Computed values

formula & functional & remark & result \\
\hline
one rhenium atom on an unsupported 1T-PtS$_2$ monolayer with two sulfur vacancies, one on each side, at the closest possible distance & RPBE on r2SCAN+rVV10 geometries & the same calculation in r2SCAN+rVV10 missed its lab check; may not be converged; the empty opening is metastable & energy relative to the free atom (at the transition state for passing through) -3.27 eV \\
one Si atom on free-standing monolayer h-BN, four-atom hole around one B (that B and its three neighbours removed) & rev-vdW-DF2 on r2SCAN+rVV10 geometries & r2SCAN+rVV10 missed the one such barrier measured; bonds of the sheet break open; partly strain, at r2SCAN+rVV10's lattice constant & energy relative to the free atom (at the transition state for passing through) -1.10 eV; energy relative to an adatom on the pristine sheet (at the transition state for passing through) -0.33 eV \\
one Br atom on free-standing single-layer 1H-WSe$_2$ with an opposite-face Se divacancy of minimal separation & RPBE-D3(0) on r2SCAN+rVV10 geometries & r2SCAN+rVV10 missed the one such barrier measured; bonds of the sheet break open; new bonds form within the sheet; an electronic state is unsure; partly strain, at r2SCAN+rVV10's lattice constant & energy relative to the free atom (at the transition state for passing through) 1.12 eV; energy relative to ½ Br2 (at the transition state for passing through) 2.24 eV; energy relative to an adatom on the pristine sheet (at the transition state for passing through) 2.02 eV \\
one N atom on free-standing graphene with a trivacancy & r2SCAN+rVV10 & not checked against measurements; roughly relaxed, and needn't be a minimum or a saddle & energy relative to the free atom (held at the neck of the widest channel) -3.27 eV \\
Sr/1H-NbS$_2$ monolayer with one upper-face S monovacancy (one Sr atom, no substrate) & rev-vdW-DF2 & the same calculation in r2SCAN+rVV10 missed its lab check & energy relative to the free atom (at the transition state for passing through) 0.53 eV; energy relative to bulk Sr (at the transition state for passing through) 2.11 eV; energy relative to an adatom on the pristine sheet (at the transition state for passing through) 5.64 eV \\
one fluorine atom on defect-free free-standing hexagonal bilayer SiO$_2$ & r2SCAN+rVV10 & not checked against measurements; roughly relaxed, and needn't be a minimum or a saddle & energy relative to the free atom (held at the neck of the widest channel) -0.46 eV \\
one Br atom on free-standing monolayer h-BN with a four-atom hole (one N and its three neighbours) whose 6 rim atoms each carry one H & r2SCAN+rVV10 & not checked against measurements; roughly relaxed, and needn't be a minimum or a saddle & energy relative to the free atom (held at the neck of the widest channel) 1.33 eV \\